Within PBEsol + transition-state theory with r2SCAN vibrations, the Al self-interstitial in Al$_2$Ca (Fd$\bar{3}$m, No. 227) (remark: the same calculation in r2SCAN missed its lab check on diffusion in compounds; the barrier is too low for transition-state theory) is found to have a log10 of the defect's own diffusion coefficient in cm²/s at 300 °C of -5.4. Within HSE06 ΔSCF on r2SCAN+rVV10 geometries, a B atom (bonded to 3 F, and to O of the surface) of intact adsorbed BF3 on bare (001) surface of monoclinic HfO$_2$ (surface concentration Γ = 0.95 nm⁻²) (remark: its lab check passed, but had no case like this; the surface is metastable, as it has a lower form; partly dissociated, with a bond stretched by over 18%; at best metastable, as a reacted form is lower; a bond of the surface opens) is found to have a core-level B 1s binding energy (from the vacuum level of the adsorbate-free surface, calibrated to one measured line) of 200.04 eV. Within r2SCAN-D4/SMD//B3LYP-D4, the reaction of H$_3$PO$_4$ with Ti(OH)$_3$–OTi(OH)$_3$ (model compound for TiO$_2$) that cleaves the Ti–O linkage in aqueous solution (1 more explicit water molecule(s), etchant 1 M, mechanism in which the metal first takes up the new group) (remark: this method missed its lab check; includes the metal's uptake of water; the metal may hold too few waters; forms with a further bridge, which can be much lower, were left out) is found to have a Gibbs energy of the reactant complex relative to the separated reactants (25 °C) of -18.1 kJ/mol, a Gibbs energy of the first transition state relative to the separated reactants (Ti-O forms, 25 °C) of -14.2 kJ/mol, a Gibbs energy of the first intermediate relative to the separated reactants (with the bond whole and a new group other than water on the metal, 25 °C) of -48.0 kJ/mol, a Gibbs energy of the second transition state relative to the separated reactants (H transfer, 25 °C) of -8.0 kJ/mol, a Gibbs energy of the second intermediate relative to the separated reactants (with the bond whole and a new group other than water on the metal, 25 °C) of -13.6 kJ/mol and a Gibbs energy of the third transition state relative to the separated reactants (Ti-O forms, 25 °C) of -1.9 kJ/mol. An Y dopant on a Zr site in zircon-type ZrSiO$_4$ (net charge -1 e) was studied in r2SCAN (remark: such values missed their lab check), where its initial-state O 1s binding-energy shift from the perfect crystal (mean over 4 atoms 2.2 Å from the defect's centre) equals -0.72 eV and its initial-state O 1s binding-energy shift from the perfect crystal (mean over 4 atoms 2.4 Å from the defect's centre) equals -0.61 eV. the reaction Hf(CH3)2Cp2(g) + 1/2 Si2Cl6(g) + 11/2 H2(g) → HfSi(s) + 6 C2H4(g) + 3 HCl(g) was studied in RPBE//rev-vdW-DF2 (remark: this method missed its lab check, putting depositions too far uphill), where its electronic reaction energy equals 2.32 eV, its reaction free energy with each gas at 1 bar (200 °C) equals 0.68 eV, its reaction free energy with each gas at 1 bar (300 °C) equals 0.24 eV and its reaction free energy with each gas at 1 bar (400 °C) equals -0.18 eV. A Ga atom (neighbours O at 1.83, 1.85, 1.86 and 2.01 Å; nearest metal Zn at 3.15 Å; 3.86 Å from the defect) at an O vacancy (charge +2; the missing O was bonded to 1 Ga and 2 Zn; nearest metals Ga at 1.9 Å, Zn at 2.6 Å, Zn at 3.0 Å, Ga at 3.0 Å and Zn at 3.6 Å) in amorphous Ga-Zn-O with Ga:Zn = 1:2 was studied in LAK ΔSCF on r2SCAN geometries (remark: not checked against measurements; a learned potential made the glass; without the cell's charged background, about 0.2 eV higher per unit of positive charge), where its core-level Ga 2p binding-energy shift (relative to its element's mean in the defect-free film) equals -0.33 eV. Within r2SCAN, a defect pair of a H interstitial and a Hf dopant on an Y site in cubic Y$_2$O$_3$ (Ia$\bar{3}$, No. 206) (charge -1, C1 symmetry, local vibrational mode: the 2nd highest of 3) is found to have a harmonic wavenumber of 1111 cm-1 and a harmonic wavenumber (D in place of the defect's H) of 799 cm-1. Au migration by the vacancy mechanism in RhSi (Pnma) (on Rh's site, paired with a vacancy of Rh, axes b < a < c, rich limits set by the pure elements or spontaneous vacancies, ignoring other compounds) was studied in RPBE on r2SCAN geometries (remark: the same calculation in r2SCAN missed its lab check; an upper bound; diffusion in real samples may be far faster), where its activation energy of diffusion with equilibrium vacancies (Rh-rich) equals 5.19 eV and its activation energy of diffusion with equilibrium vacancies (Si-rich) equals 3.61 eV. An N atom (in a molecule with no bond to the surface; bonded to 2 C and Ta; N-C 1.45 Å, N-Ta 1.98 Å) of intact adsorbed Ta(NMe2)5 on H-covered Si(100)-p(2×1) with all dimers doubly occupied (one H per dimer Si) (surface concentration Γ = 0.85 nm⁻²) was studied in HSE06 ΔSCF on r2SCAN+rVV10 geometries (remark: not checked against measurements), where its core-level N 1s binding-energy shift (relative to N bonded to 2 C and Ta in gaseous Ta(NMe2)5, 1.45, 1.45 and 1.98 Å from its heavy neighbours) equals -0.68 eV. Within r2SCAN+rVV10, a t-ZrO$_2$ (101) slab in vacuum (P42/nmc, 6 cation layers) (top and bottom surfaces each with 2 H$_2$O added per 45 Å², Miller indices of the 3.6 × 3.6 × 5.2 Å cell) (remark: not checked against measurements) is found to have an energy relative to the bulk monoclinic (P21/c) phase and free H2O at 0 K of 162.9 meV per cation and an energy of the crystal that it was cut from relative to the bulk monoclinic (P21/c) phase of 60.9 meV per cation. Within HSE06, a defect pair of the O self-interstitial and a Ta dopant on a Hf site in HfZrO$_4$ (Pc, No. 7) (alloy with ordered site occupancies, energetically preferred defect structure taken separately for each charge) (remark: the supercell may bias an open shell's anisotropy; not checked against measurements) is found to have a slope of the formation energy with tensile biaxial strain in the (001) plane (charge -2, Fermi level at the valence band top) of 25 meV/% and a slope of the formation energy with tensile strain under uniaxial stress along [100] (charge -2, Fermi level at the valence band top) of 24 meV/%. Within r2SCAN on HSE06 geometries, a defect pair of a C dopant on a B site and a C dopant on a B site in h-BN (P6$_3$/mmc, No. 194) (at the measured lattice, charge +1, spin 1/2, about C2v symmetry, nucleus: B with 3 N at 1.43 to 1.46 Å, 2.46 Å from the atom with the most spin) (remark: in a test radical the isotropic part was over 25% off the all-electron value) is found to have an isotropic ¹¹B hyperfine coupling a of -3.76 MHz and an axial ¹¹B hyperfine coupling b (A∥ = a + 2b) of -0.67 MHz.